Simulation summary

We ran DFT-r2SCAN on Zr6Cr7 [C2/m, #12] and found that its shear modulus μ is 35 GPa and its Young's modulus is 92 GPa.
We ran DFT-HSE06 on hexagonal YGaO3 [P63cm] and found that its enthalpy of formation is -2.85 eV per atom.
We ran GW (G0W0@r²SCAN) on MgInGaTe4 [I-4] (start: r²SCAN) and found that its calculated band gap is 2.49 eV.
When the (101) surface of HgInAlS4 [I-4] is calculated with r²SCAN+rVV10 (remark: may be polar), the surface formation energy is 0.56 J m⁻².
When ZnP [Pbca, #61] is calculated with DFT-r2SCAN, the enthalpy of formation is -0.25 eV per atom.
As measured, NdNiO3 (Pnma) has an ordered moment of 2 μB (perovskite, for Nd, 0.2 K, large-moment Nd site). We ran DFT-r2SCAN on orthorhombic NdNiO3 (remark: 4f moments left out) and found that its maximum local moment m_max is 0.97 μB, its J_s is 0.21 T, its magnitude of the spin polarization at the Fermi level is 100 % and its FM stabilisation energy against the most favourable competing order is 16 meV per magnetic atom.
When α-PbO2-type tin dioxide [Pbcn, #60] (ion: O, by: vacancy, directions: 1) is calculated with a learned potential (on structures that it relaxed and DFT didn't), the ML-potential V_O hopping barrier E_mig for the easiest percolating pathway is 1.32 eV.
When CrAl7 [Fm-3m] is calculated with DFT-r2SCAN, the average energy of a set of vacancies is 0.49 eV.
Experiment gives ZnTiO3 (R-3) a formation enthalpy of -309.1 kcal/mol (298 K). We ran r²SCAN+U on ilmenite-type zinc metatitanate and found that its enthalpy of formation is -2.67 eV per atom.
When a BaCu2Ga(0001) slab [R-3m, #166] is calculated with DFT-r2SCAN, the molecular NH3 adsorption energy (DFT, r2SCAN) is -0.72 eV.
When a Sc3RuSi3(101) slab [Pnma, #62] is calculated with r²SCAN+rVV10, the work function φ is 3.66 eV.
We ran r²SCAN+rVV10 on Tb3SnTe2 [C2/c, #15] and found that its ρ is 8.00 g/cm³, its E_hull (compound itself excluded from the hull) is -16 meV atom⁻¹ and its electronic DOS g(E_F) is 0.31 per eV per atom.
We ran DFT-r2SCAN on Y31NbAg32 [Im-3m] (no spin) and found that its ρ is 6.92 g/cm³, its crystal binding energy relative to isolated atoms is 3.82 eV per atom and its electronic DOS g(E_F) is 0.593 per eV per atom.
When the point defect Sn_{Ti} in β-aluminum titanate [Cmcm, #63] is calculated with the study of a defect (r²SCAN, against HSE06's band edges, with one trapped carrier's self-interaction removed), the defect formation energy E_f (E_F at midgap, most favorable chemical potentials) is 0.68 eV and the defect formation energy at mid-gap on the lowest-energy site under the most favorable growth conditions is 0.68 eV.
We ran r²SCAN+rVV10 on Ba3Ga2N4 [Pnna, #52] and found that its net magnetic moment μ is 0.00 μB/atom.
We ran RPBE on a Mn7ZnN2(001) slab [P4/mmm, #123] and found that its RPBE-calculated hydrogen adsorption energy ΔE_H* is -0.13 eV.